Simulation summary

Crystal, Functional, Computed electronic band gap [eV]
delafossite CuInO2, GW (G0W0 from PBEsol), 1.44